At the detailed balance with unit sticking on RPBE//rev-vdW-DF2 level, HMe-amd adsorbed on Si-terminated IrSi(011) (axes b < a < c) (HMe-amd: N,N'-dimethylacetamidine) (remark: the same calculation in rev-vdW-DF2 missed its lab check on binding energies) shows a log10 of the desorption rate constant in s⁻¹ (200 °C) of 6.6, a log10 of the desorption rate constant in s⁻¹ (300 °C) of 8.6 and a log10 of the desorption rate constant in s⁻¹ (400 °C) of 9.9.
According to r2SCAN-D4//ωB97X-D3(BJ), the gas-phase ion-pair formation e⁻ + CaI → Ca⁺ + I⁻ + e⁻ (remark: not checked against measurements) has a thermochemical threshold energy at 0 K of 6.01 eV.
According to r2SCAN-D4//PBE0-D3(BJ), the gas-phase reaction CHF3 → CF3 + H has a bond dissociation enthalpy at 298 K of 419.9 kJ/mol.
At the LDA on r2SCAN+rVV10 geometries level, the Al/o-ZrO₂/Al stack in short circuit ((001)-oriented Pca2_1 film, (111)-oriented metal) (single-domain slab with 8 cation planes, fcc aluminum strained to fit it, atomically abrupt interfaces, polarization measured from the cubic fluorite structure) (remark: the same calculation in HSE06 missed its lab check; the electrode is strained by up to 6.5%) shows an electron barrier (interface that the polarization points away from) of 1.09 eV, an electron barrier (interface that the polarization points toward) of 1.18 eV, a hole barrier (interface that the polarization points away from) of 2.68 eV and a hole barrier (interface that the polarization points toward) of 2.59 eV.